Crystal & Symmetry & Functional & E_form [eV/atom] \\
\hline
Sc2AlN3 & P21/m & DFT-PBEsol & -1.78 \\